First-principles data

According to r2SCAN, Y<sub>10</sub>In<sub>3</sub>Te<sub>3</sub> (space group No. 189) has an indium electric field gradient (V<sub>zz</sub>) of 8.06 ×10²¹ V/m², an indium electric field gradient (EFG) asymmetry parameter of 0.14, a magnitude of the In quadrupole coupling constant of 150 MHz, a highest-frequency In NQR line of 25.0 MHz, a tellurium electric field gradient (V<sub>zz</sub>) of -2.98 ×10²¹ V/m² and a tellurium electric field gradient (EFG) asymmetry parameter of 0.83.
According to r2SCAN, Pd<sub>8</sub>SiBi<sub>2</sub> (space group No. 12) has a Bi 6p orbital occupancy per atom of 3.2 and a band center ε_6p − E<sub>F</sub> of occupied Bi states of -4.13 eV.
According to r2SCAN, LaMg<sub>2</sub>Al<sub>10</sub> (space group No. 69) has a volume of 18.7 Å³/atom.
According to r2SCAN, Cu<sub>2</sub>CrTe<sub>4</sub> (space group No. 121) has an average Cr spin magnetic moment within the atomic sphere of 2.31 μB.
According to r2SCAN+rVV10, Sr<sub>3</sub>MgI<sub>6</sub>Br<sub>2</sub> (space group No. 12) has a volume of 40.8 Å³/atom.
At the r2SCAN+rVV10 level, Ba<sub>2</sub>Pt<sub>4</sub>InBi<sub>3</sub> (space group No. 115) shows a ħω_p (intraband, unscreened) of 3.81 eV, a minimum unscreened ħω_p over polarizations of 2.36 eV, an energy of the lowest plasmon mode of 11.28 eV, a Q<sub>LSP</sub> (−ε′/ε″) at 633 nm of 0.39, a total solar absorptance of an opaque surface of 44 % and a T<sub>lum</sub> (film thickness 10 nm) of 36 %.
At the r2SCAN+rVV10 level, Sr<sub>3</sub>InO (space group No. 15) shows a ħω_p (intraband, unscreened) of 2.49 eV, a minimum unscreened ħω_p over polarizations of 0.80 eV, an energy of the lowest plasmon mode of 7.59 eV, a Q<sub>LSP</sub> (−ε′/ε″) at 633 nm of 0.29, a total solar absorptance of an opaque surface of 51 % and a T<sub>lum</sub> (film thickness 10 nm) of 55 %.
According to r2SCAN, Sr<sub>3</sub>Ni<sub>2</sub>Cu<sub>2</sub>As<sub>4</sub> (space group No. 164) has a wavelength of the reflectance dip of 630 nm and a reflectance at the dip of 27 %.
According to r2SCAN, LaRuPd2Ga4 (space group R-3m) has a ħω_p (intraband, unscreened) of 4.26 eV, a minimum unscreened ħω_p over polarizations of 2.36 eV, an energy of the lowest plasmon mode of 14.22 eV, a total solar absorptance of an opaque surface of 47 %, a T<sub>lum</sub> (film thickness 10 nm) of 27 % and a width of the hyperbolic region of 0.03 eV.
According to r2SCAN+U, tetragonal lithium manganese dioxide has a m<sub>h</sub>* (ab plane) of 3.5 m₀ and a hole effective mass along [001] of 1.8 m₀.
At the r2SCAN+rVV10 level, NaLaCdTe<sub>3</sub> (space group No. 63) shows a La 5d orbital occupancy per atom of 1.9, a La 4f orbital occupancy per atom of 0.2, a centroid of the occupied La 4f PDOS (E<sub>VBM</sub> = 0) of -0.86 eV, a Cd 4d orbital occupancy per atom of 10, a centroid of the occupied Cd 4d PDOS (E<sub>VBM</sub> = 0) of -8.38 eV and a Te 5s orbital occupancy per atom of 1.8.
According to r2SCAN, Sr5Sn3 (space group I4/mcm) has a plasma frequency ω<sub>p</sub> of 0.56 eV, a Fermi velocity v<sub>F</sub> (rms) of 1.92 ×10⁵ m/s, a ρ<sub>0</sub> × λ of 379 ×10⁻¹⁶ Ω m², a minimum unscreened plasma frequency of 0.51 eV, a highest plasma frequency ω<sub>p</sub> in any direction of 0.58 eV and a ρ × λ (best axis) of 328 ×10⁻¹⁶ Ω m².
At the r2SCAN level, Zr2O3 (space group Pnma) shows a dE_g/dP of -1.4 meV/GPa, a calculated band gap volume deformation potential of 0.32 eV, a calculated direct-gap volume deformation potential a<sub>V</sub> of -0.16 eV and an inverse volume compressibility of 224 GPa.
According to r2SCAN, ZnCm<sub>2</sub>Po<sub>2</sub>O<sub>6</sub>(SO<sub>4</sub>)<sub>2</sub> (space group No. 2) has an energy above the convex hull of 0.0 meV per atom, a crystal binding energy relative to isolated atoms of 4.79 eV per atom, a ρ<sub>calc</sub> of 7.10 g/cm3, a total magnetization of 0.00 μB per formula unit and a spin-orbit-corrected formation energy per atom of -1.914 eV per atom.
At the r2SCAN level, Y<sub>2</sub>Rh<sub>12</sub>Si<sub>7</sub> (space group No. 147) shows an interband ε<sub>2</sub> at 0.5 eV of 53, an interband ε<sub>2</sub> at 0.75 eV of 50, an interband ε<sub>2</sub> at 1 eV of 49, an interband ε<sub>2</sub> at 1.25 eV of 38, an interband ε<sub>2</sub> at 1.5 eV of 33 and an interband ε<sub>2</sub> at 2 eV of 23.
At the r2SCAN+U shifted to the HSE06 gap level, LiMnAlO4 (space group Imma) shows a direct-transition absorption onset at α = 1 × 10⁴ cm⁻¹ of 4.21 eV, a calculated onset–gap separation (E<sub>onset</sub> − E<sub>gap</sub>) of 0.27 eV, a direct-transition absorption onset at α = 10 × 10⁴ cm⁻¹ of 4.43 eV, an α<sub>dir</sub>(589 nm) of 0.00 per μm and a maximum theoretical PV efficiency for a 0.5-micrometer-thick absorber (direct absorption only) of 0.0 %.
According to r2SCAN+rVV10 shifted to the HSE06 gap, BaCdOTe (space group No. 186) has a calculated onset–gap separation (E<sub>onset</sub> − E<sub>gap</sub>) of 0.03 eV, a direct-transition absorption onset at α = 10 × 10⁴ cm⁻¹ of 3.30 eV, an α<sub>dir</sub>(589 nm) of 0.00 per μm and a maximum theoretical PV efficiency for a 0.5-micrometer-thick absorber (direct absorption only) of 10.0 %.
According to r2SCAN, Ti2VGa2 (space group P4/mbm) has a titanium electric field gradient (V<sub>zz</sub>) of 2.09 ×10²¹ V/m², a titanium electric field gradient (EFG) asymmetry parameter of 0.21, a magnitude of the Ti quadrupole coupling constant of 12.5 MHz, a highest-frequency Ti NQR line of 2.66 MHz, a vanadium electric field gradient (V<sub>zz</sub>) of 1.63 ×10²¹ V/m² and a vanadium electric field gradient (EFG) asymmetry parameter of 0.00.
At the HSE06 level, MnScBr6 (space group C2/m) shows a calculated band gap E<sub>g</sub> of 0.48 eV.
According to r2SCAN, VO(SeO<sub>4</sub>) (space group No. 15) has an energy above the convex hull of 124 meV per atom, a crystal binding energy relative to isolated atoms of 4.49 eV per atom and a ρ<sub>calc</sub> of 4.01 g/cm3.
At the r2SCAN level, SrGaGe3 (space group P21/m) shows a plasma frequency ω<sub>p</sub> of 3.25 eV, a Fermi velocity v<sub>F</sub> (rms) of 5.65 ×10⁵ m/s, a ρ<sub>0</sub> × λ of 28.5 ×10⁻¹⁶ Ω m², a minimum unscreened plasma frequency of 2.77 eV, a highest plasma frequency ω<sub>p</sub> in any direction of 3.72 eV and a ρ × λ (best axis) of 22.4 ×10⁻¹⁶ Ω m².
According to r2SCAN, Pu<sub>3</sub>Al (space group No. 221) has a Pu-6d N(E<sub>F</sub>) per eV per Pu atom of 0.31, a Pu-5f N(E<sub>F</sub>) per eV per Pu atom of 0.42 and an Al-3p N(E<sub>F</sub>) per eV per Al atom of 0.28.
At the r2SCAN level, Na<sub>2</sub>InNpS<sub>4</sub> (space group No. 10) shows an energy above the convex hull of 43 meV per atom, a crystal binding energy relative to isolated atoms of 4.06 eV per atom, a ρ<sub>calc</sub> of 4.81 g/cm3 and a spin-orbit-corrected formation energy per atom of -1.430 eV per atom.
According to r2SCAN+U+rVV10, HgFeBrF4 (space group C2/m) has a nearest-neighbour bond length d(Fe–F) of 1.81 Å, a nearest-neighbour bond length d(Hg–F) of 2.15 Å and a nearest-neighbour bond length d(Hg–Br) of 2.45 Å.